- HgAl2GeAs4 in I-42m, temperature: 600, bands: hse06, carriers: electrons, doping: 19: strained cells' levels (r2SCAN, without spin-orbit coupling) conduction-band deformation potential 6.7 eV
- CdGaLaO₆Ti in #7: r2SCANh magnetic moment per atom 0.0 μB/atom
- Ir₂O₁₂Sc₂Sr₃ in #86: r2SCAN meta-GGA max. atomic moment 1.06 μB, saturation magnetic polarisation J_s 0.00 T, E(lowest non-FM order) − E(FM) -119 meV per magnetic atom
- Ni2IrSn4 in R-3m: r2SCAN meta-GGA ρ 9.81 g/cm³, energy above the lowest-energy combination of other phases 56 meV per atom, E_coh per atom 4.40 eV atom⁻¹, Fermi-level density of states 0.37 per eV per atom
- LuZnHfN3 in R3m: HSE06 hybrid DFT calculated minimum direct energy gap 3.23 eV
- Zn4ZrTi3N8 in Cm: r2SCANh mean atomic volume 11 Å3/atom
- MgCu2-type V₂Zr: r2SCAN meta-GGA ρ 6.28 g/cm³, energy above the lowest-energy combination of other phases 63 meV per atom, E_coh per atom 4.95 eV atom⁻¹, Fermi-level density of states 1.42 per eV per atom [observed: density = 6.4 g/cm³]
- CdIn₂O₆Ti in #146: r2SCAN meta-GGA enthalpy of formation -2.2 eV atom⁻¹
- K2CdGeSe4 in Pca21: r2SCAN+rVV10 bulk modulus K 23 GPa
- BaGaInS₄ in #82: HSE06 hybrid DFT calculated energy gap 3.4 eV
- CsO₃V in #57: r2SCAN meta-GGA bulk modulus K 25 GPa [observed: bulk modulus = 62.9 GPa (single crystal, linear P-V fit, diamond-anvil single-crystal XRD)]
- Al₉F₂NO₁₄ in #2: r2SCAN+rVV10 mean atomic volume 9 Å3/atom
- F₁₀H₅Li₄Mg₄Rb₃ in #38: r2SCAN+rVV10 magnetic moment per atom 0.0 μB/atom
- N₂ScZr in #166: phonons alone in PBEsol, at 300 K electron MFP at 300 K 9.2 nm
- Li2NiSi in F-43m, spin-orbit: if heavy: r2SCAN meta-GGA ρ(300 K) for 8 nm × 8 nm wire (r2SCAN, SOC-corrected where applicable) 17.1 micro-ohm cm
- BiCdIn₂O₆ in #146, start: r²SCAN: G0W0@r2SCAN G0W0 quasiparticle weight at the Fermi level (r2SCAN starting point) 0.58, G0W0 band narrowing at the Fermi level (r2SCAN starting point) -20 %, G0W0 occupied bandwidth (r2SCAN starting point) 7.07 eV